Calculated properties

Mg5STe4 [I-4m2] was studied in r²SCAN+D3(BJ), where its ΔE_f equals -1.14 eV per atom. Within PET-OMat-S (machine-learned potential), BiAlZnTe [R3m] is found to have a K_0 of 40 GPa. Within r2SCAN, ZrBaAs2 [P63/mmc] (remark: without LO-TO splitting) is found to have a maximum zone-center phonon frequency (no LO-TO splitting) of 228 cm^-1. Cu2ScLaO4 [P-3m1] was studied in EV93 (remark: doubtful), where its effective mass of electrons equals 1.25 m_0.